First-principles data

Within MACE-MPA-0 (machine-learned potential), tetragonal CoFe2Ge [P4/mmm, tetragonal] is found to have a VRH shear modulus G of 48.27 GPa, a Hill-averaged Young's modulus of 132.9 GPa, a single-crystal elastic constant C11 of 200.9 GPa, a single-crystal elastic constant C12 of 193.0 GPa, a single-crystal elastic constant C13 of 145.6 GPa and a single-crystal elastic constant C33 of 246.6 GPa. Within vdW-DF-C09, trigonal TiLiRbF6 [P312, trigonal] is found to have a VRH shear modulus G of 13.11 GPa, a Hill-averaged Young's modulus of 34.57 GPa, a single-crystal elastic constant C11 of 56.96 GPa, a single-crystal elastic constant C12 of 27.03 GPa and a single-crystal elastic constant C13 of 21.19 GPa.